Simulation summary

| Formula | Symmetry | System | Theory | Remark | Result |
|---|---|---|---|---|---|
| ZrAg3S4 | P-43m | - | r²SCAN | - | N(E) within ~0.4 eV of E_F 0.703 states/eV per atom |
| A15 Cr3Ge | - | point defect Sn_Ge, 1 in 8 | HSE | - | N(E) within ~0.4 eV of E_F 0.545 states/eV per atom |
| Au5Ag4Zn4 | P-1 | point defect V_Ag^{0}, 26-atom cell | LDA | doubtful | N(E) within ~0.4 eV of E_F 0.307 states/eV per atom |
| Co3Sn7 | Im-3m | neutral Co vacancy, 40-atom cell | HSE | - | N(E) within ~0.4 eV of E_F 0.364 states/eV per atom |
| Nb10Sn7 | P-31m | - | WC | - | N(E) within ~0.4 eV of E_F 0.661 states/eV per atom |
| MgYAu4Al2 | R-3m | point defect V_Au^{0} (14-fold site), 32-atom cell | HSE | - | N(E) within ~0.4 eV of E_F 0.303 states/eV per atom |
| LaYP2 | P4/mmm | Gd substituting for Y, 1 in 8 | r²SCAN | - | N(E) within ~0.4 eV of E_F 0.092 states/eV per atom; electron spin polarization in an energy window around E_F 3.11 %; net magnetic moment of the simulation cell (spin only) 6.997 μ_B; largest on-site spin moment 7.062 μ_B |
| Nb2F5 | Im-3m | point defect V_Nb^{0}, 42-atom cell | r²SCAN | doubtful: the average over energy may be far from the value at the Fermi level itself, and can even change the other way | N(E) within ~0.4 eV of E_F 0.254 states/eV per atom |
| Sc3Ni7B2 | C2/m | - | OFR2 | - | N(E) within ~0.4 eV of E_F 0.574 states/eV per atom |
| YCuIn | P31m | point defect Zn_Cu (next to 3 In and 6 Y), 1 in 9 | r²SCAN | - | N(E) within ~0.4 eV of E_F 0.478 states/eV per atom |
| Nb5Si3 | I4/mcm | point defect Au_Nb (11-fold site), 5% Au | r2SCAN+SOC | - | N(E) within ~0.4 eV of E_F 0.392 states/eV per atom |
| Ag4Cu3Al | P3m1 | point defect Zn_Al, 1 in 4 | r²SCAN | - | N(E) within ~0.4 eV of E_F 0.270 states/eV per atom |
| NbO | Pm-3m | P substituting for O, 4.17% P | r²SCAN | - | N(E) within ~0.4 eV of E_F 0.356 states/eV per atom |
| AgCu2Al5 | Cm | point defect Ge_Al (next to 3 Ag, 5 Al and 5 Cu), 1 in 15 | r²SCAN | - | N(E) within ~0.4 eV of E_F 0.275 states/eV per atom |
| Ti2MoC2Si | P-6m2 | point defect P_C (next to 3 Mo and 3 Ti), 1 in 16 | BEEF-vdW | - | N(E) within ~0.4 eV of E_F 0.402 states/eV per atom |
| Mg2PdAu6 | C2/m | Pb substituting for Mg, 1 in 8 | r2SCAN+SOC | - | N(E) within ~0.4 eV of E_F 0.287 states/eV per atom |
| Nb10LiGa7 | Cm | close pair | HSE | - | N(E) within ~0.4 eV of E_F 0.398 states/eV per atom |
| Y3Zr2N4 | P-3m1 | neutral Zr-on-Y antisite (6-fold site), 36-atom cell | HSE | - | N(E) within ~0.4 eV of E_F 0.300 states/eV per atom |
| HfZr12Al3 | P4/mmm | neutral Al vacancy (site 2 of 2), 32-atom cell | HSE | - | N(E) within ~0.4 eV of E_F 0.836 states/eV per atom |
| Nb2SSe3 | P-6m2 | neutral Nb vacancy (site 3 of 3), 36-atom cell | r2SCAN+D3(BJ) | doubtful: the cells may differ in a second way, such as a distortion that only some of them made, so their differences needn't come from the stated change | N(E) within ~0.4 eV of E_F 0.711 states/eV per atom |
| Ti4V3C2N5 | P-1 | point defect Vac_V^{0} (next to 2 C and 4 N), 28-atom cell | MS1 | - | N(E) within ~0.4 eV of E_F 0.355 states/eV per atom |
| In5Sn2Bi4 | P2/m | neutral In vacancy (site 3 of 3), 33-atom cell | HSE | - | N(E) within ~0.4 eV of E_F 0.428 states/eV per atom |
| WRhNi4 | F-43m | - | r²SCAN | - | N(E) within ~0.4 eV of E_F 0.998 states/eV per atom |
| Co2AlSi2 | P-3m1 | - | SCAN+rVV10 | - | N(E) within ~0.4 eV of E_F 0.318 states/eV per atom |
| Cu2Sb2Se5 | - | point defect Se_Cu^{0} in a sheet, 36-atom cell | r²SCAN | - | N(E) within ~0.4 eV of E_F 0.490 states/eV per atom |
| V3Pd4 | P6/mmm | neutral V vacancy, 28-atom cell | r2SCAN+SOC | - | N(E) within ~0.4 eV of E_F 0.916 states/eV per atom |
| MgTi2CrIr2Al2 | P-4m2 | - | GGA-PBEsol | - | N(E) within ~0.4 eV of E_F 0.483 states/eV per atom; largest on-site spin moment 1.270 μ_B |
| ordered PtSe1.8Te0.2 | P1 | point defect Bi_Pt (site 5 of 5), 1 in 10 | r²SCAN | - | N(E) within ~0.4 eV of E_F 0.205 states/eV per atom |
| YScGe2 | Pmc2_1 | point defect V_Ge^{0} (next to 2 Ge, 4 Sc and 3 Y), 32-atom cell | r²SCAN | - | N(E) within ~0.4 eV of E_F 0.519 states/eV per atom |
| Sr3Si5 | P31m | - | MGGAC | - | N(E) within ~0.4 eV of E_F 0.256 states/eV per atom |
| Fe3Co2PtNi6 | P3m1 | - | HISS | doubtful: the cell isn't fully relaxed | N(E) within ~0.4 eV of E_F 0.379 states/eV per atom; electron spin polarization in an energy window around E_F -40.91 %; largest on-site spin moment 3.465 μ_B |
| In2Al2NAs3 | Amm2 | point defect Cd_In (next to 2 As and 2 N), 12.5% Cd | r²SCAN | - | N(E) within ~0.4 eV of E_F 0.238 states/eV per atom |